First-principles data

We ran transition-state theory on rev-vdW-DF2//r2SCAN+rVV10 on the reaction HfCp2Me2 → C12H15Hf* + H* (by C-H scission; HfCp2Me2 = bis(cyclopentadienyl)dimethylhafnium) on pristine Pt(111) (in-plane cell area 1.07 nm², pressure of the gas 10 Pa) (remark: this method missed its lab check on sticking probabilities; a lower, reacted state exists; its electronic state is in doubt; with estimated vibrations) and found that its log10 of net reaction events per site per second at 150 °C, disregarding competing reactions is 4.1, its log10 of net reaction events per site per second at 250 °C, disregarding competing reactions is 4.1, its log10 of net reaction events per site per second at 350 °C, disregarding competing reactions is 4.1 and its log10 of net reaction events per site per second at 450 °C, disregarding competing reactions is 4.0.
We ran PBEsol ΔSCF on r2SCAN+rVV10 geometries on a Cl atom (in AlClHO; bonded to Al) of the adsorbed product of the step O-AlMeCl* + H2O → O-AlCl(OH)* + CH4 (earlier: AlMe2Cl monomer binds at O-H and loses Me as CH4) on a-InGaZnO4 (6.9 OH/nm²) (areal coverage of 0.86 per square nanometer) (remark: not checked against measurements; one small patch, and a learned potential made the glass; the surface is metastable, as it has a lower form; the product may have lower forms) and found that its core-level Cl 2p3/2 binding-energy shift (relative to Cl bonded to Al in gaseous AlMe2Cl) is -1.23 eV.